Task: estimate the rVV10 result for BiSbAlS4Br (Cm) (-1.6% biaxial strain in the (001) plane).
Answer: energy relative to the unstrained structure 3.311 meV atom⁻¹ and average in-plane stress (tensile positive) -1.373 GPa

Q: What does DFT-LDA give for hexagonal BCNa (P63/mmc, #194) (+3% biaxial strain in the (0001) plane, other dimensions held)?
A: The energy relative to the unstrained structure is 28.73 meV atom⁻¹ and the average in-plane stress (tensile positive) is 15.75 GPa.

Q: What does PET-OMAD-S (machine-learned potential) give for Mg3ZnO4 (C2/m) (+1.5% biaxial strain in the (100) plane, other dimensions held)?
A: The energy relative to the unstrained structure is 5.310 meV atom⁻¹ and the average in-plane stress (tensile positive) is 5.709 GPa.

Task: estimate the rigid-ion Morse (force field) result for orthorhombic magnesium orthogermanate (Imma, #74) (+1% uniaxial strain along [001]).
Answer: energy relative to the unstrained structure 0.403 meV atom⁻¹ and σ (uniaxial, tension positive) 1.226 GPa

Task: estimate the r2SCAN meta-GGA result for trigonal K4O6SSe (P3m1, #156) (-3% biaxial strain in the (0001) plane).
Answer: energy relative to the unstrained structure 6.723 meV atom⁻¹ and average in-plane stress (tensile positive) -1.966 GPa

Q: What does rigid-ion Morse (force field) give for tetragonal germanium dioxide (-2% uniaxial strain along [110])?
A: The energy relative to the unstrained structure is 5.502 meV atom⁻¹ and the σ (uniaxial, tension positive) is -9.597 GPa.

Q: What does MACE-MPA-0 (machine-learned potential) give for trigonal LiSe2Zr (P-3m1, #164) (+0.75% uniaxial strain along [0001])?
A: The energy relative to the unstrained structure is 0.331 meV atom⁻¹ and the σ (uniaxial, tension positive) is 0.702 GPa.

Q: What does DFT-LDA give for Ba2Ag2S2Se (C2/m) (+3% biaxial strain in the (001) plane, other dimensions held)?
A: The energy relative to the unstrained structure is 18.41 meV atom⁻¹ and the average in-plane stress (tensile positive) is 3.384 GPa.

Task: estimate the PET-OMAD-S (machine-learned potential) result for rock-salt cadmium oxide (-2.25% biaxial strain in the (110) plane, other dimensions held).
Answer: energy relative to the unstrained structure 13.40 meV atom⁻¹ and average in-plane stress (tensile positive) -7.840 GPa

Q: What does DFT (PBEsol) give for tetragonal AgFPbSe (P4/nmm, #129) (-1.5% biaxial strain in the (001) plane)?
A: The energy relative to the unstrained structure is 2.388 meV atom⁻¹ and the average in-plane stress (tensile positive) is -1.334 GPa.

Task: estimate the Stillinger-Weber (force field) result for orthorhombic CdS4Zn3 (Amm2, #38) (+1.6% biaxial strain in the (001) plane).
Answer: energy relative to the unstrained structure 3.877 meV atom⁻¹ and average in-plane stress (tensile positive) 1.843 GPa

Task: estimate the r2SCAN+rVV10 result for orthorhombic AuLaSSrTe2 (Cmcm, #63) (+1.6% biaxial strain in the (001) plane, other dimensions held).
Answer: energy relative to the unstrained structure 5.060 meV atom⁻¹ and average in-plane stress (tensile positive) 1.681 GPa

Q: What does DFT (PBEsol) give for cinnabar mercury telluride (+1% biaxial strain in the (11-20) plane)?
A: The energy relative to the unstrained structure is 1.081 meV atom⁻¹ and the average in-plane stress (tensile positive) is 0.572 GPa.

Q: What does SevenNet-l3i5 (machine-learned potential) give for palmierite-type Ba3Nb2O8 (R-3m) (-0.8% biaxial strain in the (0001) plane)?
A: The energy relative to the unstrained structure is 0.617 meV atom⁻¹ and the average in-plane stress (tensile positive) is -0.685 GPa.

Task: estimate the EAM (force field) result for hexagonal close-packed ruthenium (-1.5% uniaxial strain along [0001]).
Answer: energy relative to the unstrained structure 5.177 meV atom⁻¹ and σ (uniaxial, tension positive) -8.147 GPa

Q: What does DFT (PBEsol) give for RbKAuAs (P21/m) (-2.25% biaxial strain in the (010) plane, other dimensions held)?
A: The energy relative to the unstrained structure is 6.030 meV atom⁻¹ and the average in-plane stress (tensile positive) is -1.506 GPa.

Q: What does GFN1-xTB (tight binding) give for trigonal Ge8SiSn3 (P3m1, #156) (+2.25% shear strain between [11-20] and [0001])?
A: The energy relative to the unstrained structure is 0.847 meV atom⁻¹ and the shear component of the stress tensor is 0.466 GPa.

Task: estimate the DFT (PBEsol) result for monoclinic calcium metaniobate (C2/m, #12) (+1% biaxial strain in the (001) plane, other dimensions held).
Answer: energy relative to the unstrained structure 2.366 meV atom⁻¹ and average in-plane stress (tensile positive) 2.734 GPa

Task: estimate the optB88-vdW result for GeSiC (Imm2) (+3% uniaxial strain along [100]).
Answer: energy relative to the unstrained structure 9.876 meV atom⁻¹ and σ (uniaxial, tension positive) 7.045 GPa

Task: estimate the r2SCAN meta-GGA result for zinc-blende GaAs (F-43m) (+1% biaxial strain in the (110) plane).
Answer: energy relative to the unstrained structure 2.144 meV atom⁻¹ and average in-plane stress (tensile positive) 1.592 GPa

Q: What does MS-PBEl give for tetragonal BiCa2OSbSr2 (I4mm, #107) (-1% uniaxial strain along [001])?
A: The energy relative to the unstrained structure is 0.694 meV atom⁻¹ and the σ (uniaxial, tension positive) is -0.706 GPa.

Q: What does r2SCAN+SOC give for trigonal CaF6LaNa (P3, #143) (-3% biaxial strain in the (0001) plane, other dimensions held)?
A: The energy relative to the unstrained structure is 13.83 meV atom⁻¹ and the average in-plane stress (tensile positive) is -5.952 GPa.

Q: What does DFT (PBEsol) give for trigonal K5P2Rb (P3m1, #156) (+1.5% biaxial strain in the (0001) plane, other dimensions held)?
A: The energy relative to the unstrained structure is 1.853 meV atom⁻¹ and the average in-plane stress (tensile positive) is 0.544 GPa.

Q: What does WC give for rhombohedral KMg4Sb3 (R-3m, #166) (+2% biaxial strain in the (0001) plane)?
A: The energy relative to the unstrained structure is 6.075 meV atom⁻¹ and the average in-plane stress (tensile positive) is 1.521 GPa.